First-principles data

a-ZrO2/a-Al2O3 interface with a nearby oxygen vacancy, d = 0.6 Å from interface 1 into a-ZrO2, local coordination 3 × Zr by r2SCAN (remark: one site in one model; the glass itself may hold the carrier; not converged with the cell's size; a lower structure may be missing; the same calculation in HSE06 missed its lab check) → ε(+2/+1) − E_VBM, a-ZrO2 3.22 eV